Simulation summary

AlTi3N (Pm-3m, No. 221), partner: Mg(0001)
functional: DFT (r2SCAN)
work of adhesion at the interface with Mg(0001) calculated with the r2SCAN functional: 2.16 J/m²

TiNbB2 (Amm2)
functional: DFT (r2SCAN)
work of adhesion at the interface with Mg(0001) calculated with the r2SCAN functional: 2.07 J/m²
r2SCAN wetting ratio with Mg(0001): 1.69

Al3NiY3Si2 (P-62m, No. 189), partner: Mg(0001), face: (1 1 1)
functional: DFT (r2SCAN)
work of adhesion at the interface with Mg(0001) calculated with the r2SCAN functional: 1.62 J/m²

ZnHf3N (Pm-3m, No. 221), partner: Mg(0001)
functional: DFT (r2SCAN)
work of adhesion at the interface with Mg(0001) calculated with the r2SCAN functional: 2.09 J/m²

Be4Zr13B22 (P-6, No. 174), partner: Mg(0001)
functional: DFT (r2SCAN)
work of adhesion at the interface with Mg(0001) calculated with the r2SCAN functional: 3.68 J/m²
r2SCAN wetting ratio with Mg(0001): 3.01

Mg2TiIr2 (I4/mmm), partner: Mg(0001)
functional: DFT (r2SCAN)
work of adhesion at the interface with Mg(0001) calculated with the r2SCAN functional: 0.87 J/m²
r2SCAN wetting ratio with Mg(0001): 0.71
γ_int with Mg(0001) (r2SCAN): 0.39 J/m²

NbZr3O (Pm-3m, No. 221)
functional: DFT (r2SCAN)
work of adhesion at the interface with Mg(0001) calculated with the r2SCAN functional: 2.43 J/m²
r2SCAN wetting ratio with Mg(0001): 1.99

AlSc3O (Pm-3m, No. 221), partner: Mg(0001)
functional: DFT (r2SCAN)
work of adhesion at the interface with Mg(0001) calculated with the r2SCAN functional: 1.93 J/m²

RbC9 (P6/mmm, No. 191), partner: Mg(0001)
functional: DFT (r2SCAN)
work of adhesion at the interface with Mg(0001) calculated with the r2SCAN functional: 0.18 J/m²
r2SCAN wetting ratio with Mg(0001): 0.15
γ_int with Mg(0001) (r2SCAN): 0.57 J/m²